DFT results

We ran PBEsol on HSE06 bands + SOC on rock-salt SrSe (Fm-3m) (at 4 GPa) and found that its direction-averaged μ_e at 300 K is 71.86 cm²/Vs and its isotropically averaged hole mobility (T = 300 K) is 40.69 cm²/Vs.